Simulation summary

Task: estimate the DFT-PBE result for cubic double perovskite Ba$_2$MgWO$_6$.
Answer: G$_H$ 72.89 GPa, Young's modulus (Voigt–Reuss–Hill average) 182.3 GPa, single-crystal elastic constant C11 192.4 GPa, single-crystal elastic constant C12 86.33 GPa and single-crystal elastic constant C44 90.20 GPa

Q: What does MEAM (force field) give for MnCoNi (space group P3m1, No. 156)?
A: The G$_H$ is 69.65 GPa, the Young's modulus (Voigt–Reuss–Hill average) is 185.3 GPa, the single-crystal elastic constant C11 is 291.2 GPa, the single-crystal elastic constant C12 is 131.9 GPa, the single-crystal elastic constant C13 is 124.8 GPa and the single-crystal elastic constant C33 is 291.2 GPa.

Task: estimate the MACE-MPA-0+D3(BJ) (machine-learned potential) result for InAlO$_3$ (space group R3c, No. 161).
Answer: G$_H$ 95.72 GPa, Young's modulus (Voigt–Reuss–Hill average) 242.6 GPa, single-crystal elastic constant C11 360.6 GPa, single-crystal elastic constant C12 156.6 GPa, single-crystal elastic constant C13 90.46 GPa and single-crystal elastic constant C33 228.7 GPa

Task: estimate the SevenNet-0 (machine-learned potential) result for Au$_2$InSnBi$_2$ (space group R3m, No. 160).
Answer: G$_H$ 8.43 GPa, Young's modulus (Voigt–Reuss–Hill average) 24.10 GPa, single-crystal elastic constant C11 65.26 GPa, single-crystal elastic constant C12 48.90 GPa, single-crystal elastic constant C13 53.44 GPa and single-crystal elastic constant C33 73.38 GPa

Task: estimate the PET-OMat-S (machine-learned potential) result for InVO$_3$ (space group R32, No. 155).
Answer: G$_H$ 58.22 GPa, Young's modulus (Voigt–Reuss–Hill average) 156.9 GPa, single-crystal elastic constant C11 273.4 GPa, single-crystal elastic constant C12 161.1 GPa, single-crystal elastic constant C13 120.2 GPa and single-crystal elastic constant C33 219.6 GPa

Q: What does PBE+D3(BJ) give for 3R-MoSe$_2$?
A: The G$_H$ is 40.78 GPa, the Young's modulus (Voigt–Reuss–Hill average) is 98.54 GPa, the single-crystal elastic constant C11 is 186.4 GPa, the single-crystal elastic constant C12 is 43.04 GPa, the single-crystal elastic constant C13 is 18.34 GPa and the single-crystal elastic constant C33 is 58.88 GPa.

Q: What does SevenNet-0 (machine-learned potential) give for HfNF (space group Pmn2$_1$, No. 31)?
A: The G$_H$ is 50.99 GPa, the Young's modulus (Voigt–Reuss–Hill average) is 136.1 GPa, the Poisson's ratio (Voigt–Reuss–Hill average) is 0.335, the longitudinal sound velocity v$_l$ (polycrystalline) is 4.929 km/s, the transverse sound velocity v$_t$ of the polycrystalline aggregate is 2.457 km/s and the elastic-constant Debye temperature T$_D$ is 341.7 K.

Q: What does PET-MAD-S 1.6 (machine-learned potential) give for TaSiC$_2$ (space group P6$_3$mc, No. 186)?
A: The G$_H$ is 93.31 GPa, the Young's modulus (Voigt–Reuss–Hill average) is 243.3 GPa, the single-crystal elastic constant C11 is 352.4 GPa, the single-crystal elastic constant C12 is 94.56 GPa, the single-crystal elastic constant C13 is 161.1 GPa and the single-crystal elastic constant C33 is 323.7 GPa.